crystal & system & functional & remark & result \\
\hline
the gas-phase dissociative electron attachment e⁻ + RuO2I2 → RuOI2⁻ + O & - & r2SCAN-D4//ωB97X-D3(BJ) & not checked against measurements & Eth (thermochemical, 0 K) 1.65 eV \\
gaseous SnClI2⁻ & singlet, anion of: chlorodiiodotin & ωB97X-D3(BJ) & - & vibrational zero-point energy 0.054 eV \\
a-Al2O3 with an OH site density of 7.2 sites/nm² & reaction O-H* + AlMe2(OiPr) → O-AlMe(OiPr)* + CH4 (AlMe2(OiPr) = isopropoxodimethylaluminium) at a full inhibitor layer of bis(dimethylamino)dimethylsilane (bound by SiMe2(NMe2)2 + H* → SiC4H12N* + C2H7N; 1.8 per nm²), lateral cell area: 1.11 nm² & r2SCAN+rVV10 & one patch of a glass that a learned potential made; the slab has a lower form & Bader charge of the reacting O atom at the transition state -1.56 e; Bader charge of the reacting H atom at the transition state 0.53 e; Bader charge of the reacting Al atom at the transition state 2.50 e; Bader charge of the reacting C atom at the transition state -0.58 e \\
gaseous TiCl4(PMe3) & name: tetrachloro(trimethylphosphine)titanium & ωB97M-V//ωB97X-D3(BJ) & - & Ti(3d) character of the attached electron's orbital at the anion's equilibrium geometry 77 %; Cl(3p) character of the attached electron's orbital at the anion's equilibrium geometry 16 %; contribution from outside the free atoms' occupied shells to the extra electron's orbital in the optimised anion 7 %; RMS radius of the excess-electron orbital in the relaxed anion 1.3 Å \\
two-atom system of uncharged In and Ir in free space & spin treatment: unrestricted, state: lowest found & scalar-relativistic Hartree-Fock & unlike r2SCAN's & difference between the numbers of majority- and minority-spin electrons at 0.45 Å 2; difference between the numbers of majority- and minority-spin electrons at 1.6 Å 2 \\
3C-SiC (F-43m) at a substitutional In doping level of 7.6×10²⁰/cm³ (1.56% of C sites) & regularly spaced neutral dopants, constrained to the pristine r2SCAN cell, no SO coupling & TASK on r2SCAN geometries & not checked against measurements & calculated mean energy of the minority-spin In p level in the gap (above the valence band edge) 1.78 eV; calculated bottom of the minority-spin In p level in the gap (above the valence band edge) 1.40 eV; calculated top of the minority-spin In p level in the gap (above the valence band edge) 2.08 eV; filling of the minority-spin In p level in the gap 67 %; share on In of the minority-spin In p level in the gap 31 % \\
isolated Cu adatom on 2 ML of pseudomorphic Ru on Ir(111) & - & PBEsol & the same calculation in r2SCAN+rVV10 missed its lab check on metal adatoms; the added element's arrangement is assumed & atomic adsorption energy with respect to the isolated atom (negative means binding) -3.512 eV \\
O_i in a-In-Ga-Zn-O (In:Ga:Zn = 2:1:2) & site forming a peroxide in charge state 0, one O bonded to Zn (2.00 Å) and In (2.14 Å), the other to Zn (1.93 Å) and In (2.27 Å) & HISS & a learned potential made the glass; not checked against measurements, and a related check on crystals missed; a single hole may be bound too weakly; one site in one model & (0/-1) CTL below the CBM 0.39 eV; (-1/-2) CTL below the CBM 1.20 eV; (0/-1) CTL above the VBM 2.84 eV; (-1/-2) CTL above the VBM 2.03 eV \\
two-atom system of uncharged O and Cd in free space & lowest-lying state found, rV(r)/(Z_1Z_2) in atomic units & scalar-relativistic r2SCAN & not checked against measurements & interatomic screening function at 1.1 Å separation 0.00660; interatomic screening function at 1.2 Å separation 0.00425; interatomic screening function at 1.3 Å separation 0.00258; interatomic screening function at 1.4 Å separation 0.00143; interatomic screening function at 1.5 Å separation 0.000647; interatomic screening function at 1.6 Å separation 0.000145 \\
gas-phase reaction Cr(CO)5(thf) → Cr(CO)5 + THF & thf: tetrahydrofuran & a collision-limit estimate on PBE0-D3(BJ) & not checked against measurements & log₁₀ of the upper-bound high-pressure-limit rate coefficient in s⁻¹ at 200 °C 7.9; log₁₀ of the upper-bound high-pressure-limit rate coefficient in s⁻¹ at 300 °C 9.8; log₁₀ of the upper-bound high-pressure-limit rate coefficient in s⁻¹ at 400 °C 11.2 \\
H-covered 4H-SiC(000-1) with bilayer steps & reaction H* + H* → H2(g) (recombinative desorption) at an atom of a step's edge and a top atom bonded to it (Si-H and C-H), 2.62 nm² cell & transition-state theory on rev-vdW-DF2//r2SCAN+rVV10 & r2SCAN+rVV10 missed its lab check on barriers & log10 of k in 1/s for the activated step at a temperature of 1100 °C 1.9; log10 of k in 1/s for the activated step at a temperature of 1350 °C 3.7; log10 of k in 1/s for the activated step at a temperature of 1600 °C 5.0 \\
bare (110) face of molybdenum & reaction Hf(NMe2)4 → C8H23HfN4* + H* (by C-H scission; Hf(NMe2)4 = tetrakis(dimethylamido)hafnium) at a full inhibitor layer of bis(dimethylamino)dimethylsilane (bound by SiMe2(NMe2)2 → SiC6H17N2* + ½ H2; 2.0 per nm²), in-plane cell area 1.54 nm², pressure of the gas 10 Pa & transition-state theory on r2SCAN+rVV10 & not checked against measurements; a product has no bond to the surface, and might desorb; an unconfirmed saddle; the inhibitors move aside, over an unknown barrier; with estimated vibrations & log10(k_−1/s⁻¹) for the reverse step at 250 °C 4.9 \\
V_O near the a-SiO2/a-InGaZnO4 interface & 6.4 Å into the amorphous InGaZnO4 from interface 1, total charge +2, reaction: H in the O vacancy + H on a nearby anion → the vacancy + H2 & HSE06 & one path at one site in one model; the reactants have a lower arrangement; not checked against measurements & Ea (forward) 1.01 eV; ΔE = E_final − E_initial 0.60 eV \\
hydroxylated monoclinic HfO2(001), with 7.6 bridging OH per nm² & etch step HCl(g) → Cl (on 1 Hf) + H (on 1 O) (HCl splitting its H-Cl bond, starting over Hf and O), 1.06 nm² cell & rev-vdW-DF2//r2SCAN+rVV10 & not checked against measurements & adsorption energy E_ads prior to reaction, with negative values for exothermic adsorption -0.34 eV; product energy with respect to the separated reactants -1.35 eV \\
individual silver atom on otherwise adsorbate-free NiSi(010) (Pnma indexing, smallest lattice constant b) & - & rev-vdW-DF2 & the same calculation in r2SCAN+rVV10 missed its lab check on metal adatoms; the thin slab distorts; the surface is metastable, as it has a lower form & atomic adsorption energy with respect to the isolated atom (negative means binding) -2.784 eV \\
gaseous [MoOCl4]2 & - & PBE0-D3(BJ) & - & permanent electric dipole moment 0.00 D; HOMO eigenvalue -8.93 eV; calculated energy difference between the LUMO and the HOMO 3.31 eV; zero-point energy (ZPE) 49.2 kJ mol⁻¹; standard entropy S° at 298 K 583 J/(mol K); harmonic frequency of the mode with the highest IR intensity 425 1/cm \\